a free-standing (001) film of 4 cation layers cut from polar orthorhombic (Pca21) Hf0.5Zr0.5O2 (polar axis c, Hf and Zr in alternate planes, 1×2 cell, with 1 × (O²⁻ added on the positive face and O²⁻ taken off on the negative face) per 53 Å² cell) was studied in r2SCAN+rVV10 (remark: not checked against measurements; it may have no barrier to the lower form; only metastable), where its mean bond length of O bound to 2 cations (at the polarization's positive face) equals 1.98 Å, its mean Bader charge of O bound to 2 cations (at the polarization's positive face) equals -1.24 e, its mean bond length of O bound to 4 cations (at the polarization's positive face) equals 2.21 Å and its mean Bader charge of O bound to 4 cations (at the polarization's positive face) equals -1.35 e.

An ordered monolayer of the thiol C4H10S (R-SH → RS* + ½ H2, R = butyl) on (100) face of bare copper (2-molecule cell, 4.51 molecules/nm²) was studied in r2SCAN+rVV10 on rev-vdW-DF2 geometries (remark: this kind of calculation missed its lab check; without the metal adatoms that real thiolates bind; such changes were mostly too negative), where its change in work function on coating equals -1.43 eV.

Within LAK on r2SCAN geometries, an O atom (bonded to 1 In and 2 Zn; 2.02 Å from the defect) at interstitial H (charge +1; as a hydroxyl; nearest metals Zn at 2.5 Å, Zn at 2.6 Å, In at 2.6 Å, In at 2.6 Å and In at 2.8 Å) in amorphous indium gallium zinc oxide with an atomic ratio of In:Ga:Zn = 5:1:6 (remark: such values missed their lab check; a learned potential made the glass) is found to have a quadrupole coupling C_Q of ¹⁷O of 3.56 MHz.

Al on Ti's site in tetragonal SrTiO3 (I4/mcm) (charge +1, spin 1, about C1 symmetry, nucleus: Sr with 12 O at 2.66 to 2.86 Å, 2.84 Å from the atom with the most spin) was studied in DD-PBE0 on HSE06 geometries (remark: some of the distortion may be the host's own; the isotropic part lacks core polarization), where its isotropic ⁸⁷Sr hyperfine coupling a equals 3.01 MHz and its axial ⁸⁷Sr hyperfine coupling b (A∥ = a + 2b) equals -0.15 MHz.

the reactant complex of the gas-phase reaction Si(CH3)2(N(CH3)2)2 + Si(OH)(OSiH3)3 → Si(OH)(CH3)2(N(CH3)2) + Si(OSiH3)3(N(CH3)2) (singlet; second reactant: a molecular model of a lone silanol; surface modeled: silica) was studied in ωB97X-D3(BJ), where its entropy at 298 K and 1 bar relative to the separated reactants equals -213.6 J/(mol K), its N-H distance (additional bond between the two reactants) equals 1.68 Å, its N-H Mayer bond order (additional bond between the two reactants) equals 0.14 and its total Hirshfeld charge on the first reactant's atoms equals 0.18 e.

Within r2SCAN+rVV10, a Cl atom (in ClMoO2; bonded to Mo) of the adsorbed product of the step O-H* + MoO2Cl2 → O-MoO2Cl* + HCl on fully oxygen-covered TiN(111), with the O adatoms extending the N sublattice and a third of them carrying H (surface coverage 1.08 nm⁻²) (remark: an idealized termination; the product may have lower forms) is found to have a bond length Cl-Mo of 2.25 Å and a height above the adsorbate-free surface's top heavy atom of 2.9 Å.

The reaction O-Hf(NMe2)3* → O-Hf(NMe2)(NMeCH2)* + HNMe2 (hydrogen transfer between ligands; following O-H* + Hf(NMe2)4 → O-Hf(NMe2)3* + HNMe2; the grafted Hf is bonded to two O of the surface) on monoclinic HfO2(-111) ALD starting surface with 2.3 terminal hydroxyls and 2.3 bridging hydroxyls (OH) per nm² (slab model with a 1.31 nm² lateral cell) was studied in transition-state theory on r2SCAN+rVV10 (remark: not checked against measurements; the products lie above the transition state), where its log10 of the rate constant of crossing the barrier in s⁻¹ (100 °C) equals -7.4, its log10 of the rate constant of crossing the barrier in s⁻¹ (200 °C) equals -3.2, its log10 of the rate constant of crossing the barrier in s⁻¹ (300 °C) equals -0.4 and its log10 of the rate constant of crossing the barrier in s⁻¹ (400 °C) equals 1.6.

Within r2SCAN on r2SCAN+rVV10 geometries, the reaction Si-N + HF → Si-F + H-N of one molecule with one Si-N bond in amorphous SiOCN with 11 at.% H (Si40O40N18C10H14 model) (one reaction site chosen for a low transition state: 1.73 Å bond, attacked Si with 2 O, 1 N and 1 C nearest neighbors, leaving N 3-fold coordinated by Si at 107° and 135° to the bond) (remark: the same calculation in r2SCAN+rVV10 missed its lab check on reaction energies; the glass is a bond-switching model; the attacked bond doesn't fully break) is found to have a reaction energy (from the free gas and the empty glass, negative if favourable) of -0.05 eV.

Within LAK on r2SCAN geometries, an O atom (bonded to 1 In, 1 Ga and 2 Zn; 2.65 Å from the defect) at an O vacancy holding one H (charge -1; as H on metal; the missing O was bonded to 2 Ga and 1 Zn; nearest metals Zn at 1.4 Å, Ga at 1.4 Å, Ga at 2.0 Å, Zn at 3.4 Å and Zn at 3.7 Å) in melt-quenched amorphous InGaZnO4 (quench rate 3 K/ps) (remark: such values missed their lab check; a learned potential made the glass; it may ionize in a larger cell; metals trap two of the electrons, and in HSE06 such forms are almost never as stable as charge +1) is found to have a quadrupole coupling C_Q of ¹⁷O of -3.47 MHz.

Within r2SCAN+rVV10, the reaction O-SiH3* + NH2 → O-SiH2* + NH3 (hydrogen abstraction by a radical; following O-H* + SiH3(NiPr2) → O-SiH3* + HNiPr2; the grafted Si is bonded to one O of the surface) on α-cristobalite SiO2(101) at a hydroxyl coverage of 4.9 nm⁻² (one OH per silanol Si) (simulation box cross-sectional area: 1.63 nm2) is found to have a zero-point correction to the activation barrier (from the adsorbed state) of -0.01 eV, a zero-point correction to the transition-state energy (relative to the separated reactants) of 0.07 eV and a zero-point correction to the reaction energy (from the separated reactants to the separated products) of 0.14 eV.

Within r2SCAN molecular dynamics, one impact of a neutral 14.3 eV Xe atom on bare Pt(111) slab (incident angle 45° (0° = normal), undeflected path 0.44 Å from one Pt and 1.89 Å from a second, both in the top layer, sample at 0 K, depths referenced to the topmost host atom, negative outward) (remark: one trajectory, not a mean) is found to have a gain in potential energy (at 91.1 fs) of 6.63 eV, a gain in potential energy (at 95.2 fs) of 6.99 eV, a gain in potential energy (at 142.1 fs) of 4.59 eV, a gain in potential energy (at 165.1 fs) of 4.43 eV, a gain in potential energy (at 188 fs) of 4.80 eV and a gain in potential energy (at 233.9 fs) of 4.25 eV.

Within r2SCAN, a Ga atom (bonded to 5 O; 3.62 Å from the defect) at an O vacancy (charge +2; the missing O was bonded to 1 In and 2 Ga; nearest metals Ga at 1.9 Å, In at 2.5 Å, Ga at 2.7 Å, In at 3.4 Å and Ga at 3.5 Å) in amorphous In-Ga-O with In:Ga = 1:1 (remark: not checked against measurements; a learned potential made the glass; includes a lasting rearrangement of the glass; without the cell's charged background, about 0.2 eV higher per unit of positive charge; with the core hole its sign may differ) is found to have an initial-state Ga 1s binding-energy shift (relative to its element's mean in the defect-free film) of -0.29 eV and an initial-state Ga 1s binding-energy shift (relative to the same atom without the defect) of -0.11 eV.

An O atom (neighbours Ga at 1.79 Å (which has 4 O), In at 2.09 Å (6 O); 3.47 Å from the defect) at an O vacancy (charge +2; the missing O was bonded to 1 In, 1 Ga and 1 Zn; nearest metals In at 2.8 Å, Zn at 2.9 Å, Ga at 3.1 Å, In at 3.3 Å and Ga at 3.5 Å) in amorphous indium gallium zinc oxide with an atomic ratio of In:Ga:Zn = 2:3:1 was studied in r2SCAN (remark: such values missed their lab check; a learned potential made the glass; includes a lasting rearrangement of the glass), where its quadrupole coupling C_Q of ¹⁷O equals -5.51 MHz and its field-gradient asymmetry η equals 0.72.

an isolated neutral Ne–Zn atom pair (lowest state found, referenced to the free atoms) was studied in scalar-relativistic Hartree-Fock (remark: not checked against measurements), where its interaction energy (0.45 Å apart) equals 807.3 eV, its interaction energy (0.5 Å apart) equals 591.4 eV, its interaction energy (0.6 Å apart) equals 337.3 eV, its interaction energy (0.7 Å apart) equals 205.3 eV, its interaction energy (0.8 Å apart) equals 129.8 eV and its interaction energy (0.9 Å apart) equals 80.58 eV.

Within RPBE ΔSCF on r2SCAN+rVV10 geometries, a C atom (bonded to H and 2 C, and to Ru of the surface; C-C 1.42 to 1.51 Å, C-surface Ru 2.17 Å) of intact adsorbed thiophene on Ru(0001) with a quarter monolayer of atomic oxygen adsorbed at hcp hollows in a (2×2) arrangement (surface coverage 0.99 nm⁻²) (remark: its lab check passed, but had no case like this; partly dissociated, with a bond stretched by over 18%; a bond of the surface opens) is found to have a core-level C 1s binding energy (from the Fermi level, calibrated to one measured line) of 283.87 eV.

Within r2SCAN, TlHg3 (Pm-3m, #221) (r2SCAN-relaxed structure) is found to have a ballistic conductance per area (across the (001) plane) of 0.519 ×10¹⁵ S/m², a ballistic conductance per area (across the (110) plane) of 0.523 ×10¹⁵ S/m² and a ballistic conductance per area (across the (111) plane) of 0.532 ×10¹⁵ S/m².

Within HSEsol, As_{Si}-As_{Si} in silicon (charge-state-specific ground-state geometry) (remark: the pair may not be bound) is found to have a transition level above valence band (+1/0) of 0.79 eV, a pressure coefficient of the transition level's height above the valence band (+1/0) of -5 meV/GPa and a pressure coefficient of the transition level's depth below the conduction band (+1/0) of -12 meV/GPa.

Within r2SCAN, interstitial O next to interstitial O in 4H-SiC (P63mc) (in its lowest form at each charge) (remark: not checked against measurements) is found to have a relaxation volume (charge 0) of 16.6 Å³, a slope of the formation energy with tensile biaxial strain in the (001) plane (charge 0) of -379 meV/%, a slope of the formation energy with tensile strain under uniaxial stress along [100] (charge 0, minimum over orientations) of -178 meV/% and a slope of the formation energy with tensile strain under uniaxial stress along [100] (charge 0, maximum over orientations) of -100 meV/%.

Within rev-vdW-DF2//r2SCAN+rVV10, the reaction CoCp(CO)2 → Co(C5H5)(CO)* + CO (CoCp(CO)2 = dicarbonyl(cyclopentadienyl)cobalt) on Cu2O(100) with 5.6 bridging OH per nm² (a model of copper's native oxide) (1.43 nm² cell) (remark: r2SCAN+rVV10 missed its lab check on barriers; a structure isn't fully relaxed) is found to have an activation barrier (from the adsorbed state) of 1.25 eV and a transition-state energy (relative to the separated reactants) of 0.60 eV.

Within r2SCAN+rVV10, a cubic-derived (Fm-3m) ZrO2 (100) film with 8 layers of metal ions and vacuum on both sides (both faces clean, not allowed to lower its symmetry) (remark: not checked against measurements; keeps its phase only while its symmetry is held) is found to have a mean bond length of O bound to 2 cations (at the surface) of 1.96 Å, a mean Bader charge of O bound to 2 cations (at the surface) of -1.20 e, a mean bond length of O bound to 4 cations (at the surface) of 2.26 Å and a mean Bader charge of O bound to 4 cations (at the surface) of -1.40 e.

Within PBEsol (partly with r2SCAN force constants) + T-matrix, interstitial Zn in wurtzite AlN (P63mc) (charge +2) (remark: not checked against measurements; the defect's scattering is probably a little low; a weak resonance can come from the cell's size) is found to have a resonant phonon-scattering frequency of 2.8 THz.

An In atom (bonded to 5 O; 3.69 Å from the defect) at interstitial H (charge +1; as a hydroxyl; nearest metals Ga at 2.3 Å, Zn at 2.6 Å, Ga at 2.9 Å, In at 3.1 Å and Ga at 3.2 Å) in amorphous In-Ga-Zn oxide (In:Ga:Zn = 2:2:1) was studied in r2SCAN (remark: not checked against measurements; a learned potential made the glass; includes a lasting rearrangement of the glass; without the cell's charged background, about 0.2 eV higher per unit of positive charge; with the core hole its sign may differ), where its initial-state In 1s binding-energy shift (relative to its element's mean in the defect-free film) equals 0.58 eV and its initial-state In 1s binding-energy shift (relative to the same atom without the defect) equals -0.14 eV.

Within RPBE, Si segregated to the coincidence interface between Cu(111) and C-terminated 3C-SiC(-1-1-1) (A = 0.72 nm² per solute, coincidence lattice of 13:9 surface meshes, azimuthal rotation 13.9°, SiC strained by -1.4% and -1.4%) (remark: not checked against measurements; an idealized interface, with no sites tried inside the SiC) is found to have a segregation energy from a substitutional site in bulk Cu (negative if bound) (most stable site) of -0.53 eV.

Within PBE0-D3(BJ), the gas-phase reaction [Li(NMe2)]2 → 2 Li(NMe2) (remark: not checked against measurements) is found to have a dissociation enthalpy at 298 K of 237.3 kJ/mol and a reaction entropy at 298 K and 1 bar of 169 J/(mol K).

gallium-doped Hf0.5Zr0.5O2, antipolar orthorhombic phase (Pbca), 6.25% of cation sites doped, 1.56% of oxygen sites vacant as compensation (coherent with the (001) plane of the polar phase at -1% biaxial strain, in its own most stable orientation, one SQS supercell (Hf15Zr15Ga2O63)) was studied in LDA (remark: not checked against measurements), where its computed band gap (counting any defect levels) equals 3.66 eV.

O diffusion along the Σ3 (112)[1-10] symmetric tilt grain boundary in bcc Mo was studied in RPBE (remark: the same calculation in r2SCAN missed its lab check), where its segregation energy from its most stable site in bulk Mo (negative if bound) equals -1.48 eV.

the formation of [AuCl2(H2O)2]⁺ from [AuCl(H2O)3]²⁺ and Cl⁻ in water with loss of H2O was studied in r2SCAN-D4/SMD//B3LYP-D4 with no outer waters (remark: the same calculation in ωB97M-V/SMD missed its lab check; the method's mean absolute error on like measurements is 8.8 log units), where its log10 of the binding constant at 25 °C equals 26.1.

A Ga atom (bonded to 4 O; to 5 O without the defect; 3.53 Å from the defect) at an O vacancy (charge 0; the missing O was bonded to 1 In and 2 Ga; nearest metals Ga at 1.6 Å, Ga at 1.8 Å, In at 2.2 Å, Ga at 3.2 Å and Ga at 3.5 Å) in amorphous In-Ga oxide (In:Ga = 1:2) was studied in r2SCAN (remark: not checked against measurements; a learned potential made the glass; with the core hole its sign may differ), where its initial-state Ga 1s binding-energy shift (relative to its element's mean in the defect-free film) equals 0.09 eV and its initial-state Ga 1s binding-energy shift (relative to the same atom without the defect) equals 0.27 eV.

Within rev-vdW-DF2 on r2SCAN+rVV10 geometries, one Pd atom on free-standing monolayer 1T-HfS2 with two S vacancies, one in each face and as close as they can be (remark: not checked against measurements; leaving the opening costs more) is found to have a barrier to pass through the sheet from where it lands of 1.31 eV.

Within PBEsol, the band of the skeletal bend at Al bonded to six O (mixed with the Al-O stretch of OH bonded to two Al and Mo; Al-O stretch of O bonded to two Al and Mo; one mode per cell) at the reacting site after the step O-H* + O-MoF5* → (O)2MoF4* + HF (earlier: MoF6 binds at O-H and loses F as HF) on hydroxylated α-Al2O3(0001) (15.3 bridging OH/nm²) (computational cell 1.4 nm² in area) (remark: such values missed their lab check in r2SCAN+rVV10; the product may have lower forms; less sure, as it couples to atoms that were held) is found to have a harmonic wavenumber of 632 cm-1.

Within r2SCAN, an In atom (bonded to 6 O; 3.23 Å from the defect) at interstitial H (charge -1; as a hydroxyl; nearest metals In at 2.4 Å, In at 2.5 Å, In at 2.6 Å, In at 2.8 Å and In at 3.1 Å) in amorphous-phase In2O3 (remark: such values missed their lab check, which had only other elements; a learned potential made the glass; the structure isn't a minimum in HSE06; metals trap two of the electrons, and in HSE06 such forms are almost never as stable as charge +1; includes a lasting rearrangement of the glass) is found to have a quadrupole coupling C_Q of ¹¹⁵In of -246 MHz and a field-gradient asymmetry η of 0.42.

Within ωB97M-V/SMD//B3LYP-D4, Si-O bond breaking by HCl(aq) in SiO2 modeled as a Si(OSiH3)(OH)2-OSiH3 cluster (associative reaction path, 1 M etchant as a preformed complex, 3 added explicit waters) (remark: this method missed its lab check) is found to have a gas-phase electronic part of the Gibbs energy barrier at 25 °C of -49.4 kJ/mol, a continuum solvation part of the Gibbs energy barrier at 25 °C of 73.0 kJ/mol, a zero-point part of the Gibbs energy barrier at 25 °C of 8.1 kJ/mol, a thermal enthalpy part of the Gibbs energy barrier at 25 °C of 1.7 kJ/mol and an entropic (-TΔS) part of the Gibbs energy barrier at 25 °C of 52.1 kJ/mol.